First-principles data

Task: estimate the transition-state theory on r2SCAN+rVV10 result for the reaction WF6 → WF5* + F* (opening one of the surface's Si-N bonds) on a-Si$_3$N$_4$ slab terminated by NH$_2$ (4.3 nm⁻²) and NH (4.3 nm⁻²) (cell footprint 1.16 nm², gas pressure set to 10 Pa) (remark: this method missed its lab check on sticking probabilities; a higher saddle may lie on the way; an unconfirmed saddle; its edge-sharing tetrahedra may be unusually reactive; one patch of a glass that a learned potential made; the adsorbed molecule has a nearly broken bond; the slab has a lower form; with estimated vibrations).
Answer: Arrhenius activation energy of the reaction from the adsorbed state (250 °C) 0.82 eV, log10 of the prefactor of the reaction from the adsorbed state in s⁻¹ (250 °C) 15.9, log10 of the rate constant of the reaction from the adsorbed state in s⁻¹ (250 °C) 8.0 and log10 of the forward rate per site in s⁻¹, ignoring the reverse reaction (250 °C) 4.1

Task: estimate the transition-state theory on rev-vdW-DF2//r2SCAN+rVV10 result for the reaction HfCp(NMe2)3 → C11H22HfN3* + H* (by C-H scission; HfCp(NMe2)3 = (cyclopentadienyl)tris(dimethylamido)hafnium) at a full inhibitor layer of ethanol (bound by EtOH → C2H5O* + ½ H2; 6.7 per nm²), less one molecule per cell, on W (110), bare (cell footprint 1.48 nm², gas pressure set to 10 Pa) (remark: not checked against measurements; its electronic state is in doubt; the inhibitors move aside, over an unknown barrier; the reference layer relaxed to a lower form; with estimated vibrations).
Answer: Arrhenius activation energy of the reaction from the adsorbed state (250 °C) 2.29 eV and log10 of the rate constant of the reaction from the adsorbed state in s⁻¹ (250 °C) -13.9

Task: estimate the transition-state theory on r2SCAN+rVV10 result for the reaction O-H* + Ta(NtBu)(NMe2)3 → O-Ta(NtBu)(NMe2)2* + HNMe2 (Ta(NtBu)(NMe2)3 = (tert-butylimido)tris(dimethylamido)tantalum) at a full inhibitor layer of (dimethylamino)trimethylsilane (bound by SiMe3(NMe2) + H* → SiC3H9* + C2H7N; 0.7 per nm²) on SiOCH, modeled as methylated amorphous SiO$_2$ with 2.8 Si-CH$_3$ and 1.4 OH per nm² (cell footprint 1.45 nm², gas pressure set to 10 Pa) (remark: not checked against measurements; one patch of a glass that a learned potential made; the slab may have a lower form; with estimated vibrations).
Answer: Arrhenius activation energy of the reaction from the adsorbed state (250 °C) 0.58 eV, log10 of the prefactor of the reaction from the adsorbed state in s⁻¹ (250 °C) 12.6, log10 of the rate constant of the reaction from the adsorbed state in s⁻¹ (250 °C) 7.1, log10 of the reverse rate constant in s⁻¹ (250 °C) 5.2 and log10 of the reaction probability per collision (250 °C) -4.8

Q: What does transition-state theory on optB88-vdW//r2SCAN+rVV10 give for the reaction Mo(C6H6)2 → C12H11Mo* + H* (by C-H scission) at a full inhibitor layer of butanethiol (bound by BuSH → C4H9S* + ½ H2; 5.9 per nm²), less one molecule per cell, on Mo (110), bare (cell footprint 1.54 nm², gas pressure set to 10 Pa) (remark: not checked against measurements; a spectator ligand has slipped on or left its metal; with estimated vibrations)?
A: The Arrhenius activation energy of the reaction from the adsorbed state (250 °C) is 3.05 eV, the log10 of the rate constant of the reaction from the adsorbed state in s⁻¹ (250 °C) is -17.7 and the log10 of the reverse rate constant in s⁻¹ (250 °C) is 3.6.

Task: estimate the transition-state theory on optB88-vdW//r2SCAN+rVV10 result for the reaction Ru(EtCp)2 → C14H17Ru* + H* (by C-H scission; Ru(EtCp)2 = bis(ethylcyclopentadienyl)ruthenium) at a full inhibitor layer of trichloro(propyl)silane (bound by Si(nPr)Cl3 → SiC3H7Cl* + 2 Cl*; 1.3 per nm²) on Ru (0001), bare (cell footprint 1.57 nm², gas pressure set to 10 Pa) (remark: not checked against measurements; from a constrained structure, not a true saddle; the inhibitors move aside, over an unknown barrier; with estimated vibrations).
Answer: Arrhenius activation energy of the reaction from the adsorbed state (250 °C) 0.55 eV, log10 of the rate constant of the reaction from the adsorbed state in s⁻¹ (250 °C) 7.8, log10 of the reverse rate constant in s⁻¹ (250 °C) 1.4 and log10 of the reaction probability per collision (250 °C) 0.0

Q: What does transition-state theory on optB88-vdW//r2SCAN+rVV10 give for the reaction O-H* + MoCl5 → O-MoCl4* + HCl at a full inhibitor layer of CF3COOH (bound by CF3COOH + OH* → C2O2F3* + H2O; 3.6 per nm²) on amorphous Al$_2$O$_3$ with 7.2×10¹⁴ OH/cm² (cell footprint 1.11 nm², gas pressure set to 10 Pa) (remark: not checked against measurements; one patch of a glass that a learned potential made; the slab has a lower form; with estimated vibrations)?
A: The Arrhenius activation energy of the reaction from the adsorbed state (400 °C) is 2.13 eV, the log10 of the rate constant of the reaction from the adsorbed state in s⁻¹ (400 °C) is -2.7, the log10 of the reverse rate constant in s⁻¹ (400 °C) is 5.6 and the log10 of the reaction probability per collision (400 °C) is -15.7.

Q: What does transition-state theory on HSE06-D3(BJ)//r2SCAN+rVV10 give for the reaction [C6H13S]* + HfCp(NMe2)3 → NMe2* + [C6H13S]Hf(C5H5)(NMe2)2 (HfCp(NMe2)3 = (cyclopentadienyl)tris(dimethylamido)hafnium) at a full inhibitor layer of hexanethiol (bound by HexSH + OH* → C6H13S* + H2O; 4.2 per nm²) on amorphous HfO$_2$ with 6.7×10¹⁴ OH/cm² (cell footprint 1.19 nm², gas pressure set to 10 Pa) (remark: not checked against measurements; a higher saddle may lie on the way; from a constrained structure, not a true saddle; one patch of a glass that a learned potential made; with estimated vibrations)?
A: The Arrhenius activation energy of the reaction from the adsorbed state (250 °C) is 2.89 eV, the log10 of the rate constant of the reaction from the adsorbed state in s⁻¹ (250 °C) is -19.8 and the log10 of the reaction probability per collision (250 °C) is -33.1.